DFT results

compound  symmetry  system  theory  me* [mₑ]
MoSeS  C2/m  +2% biaxial strain in the (100) plane  LDA  0.64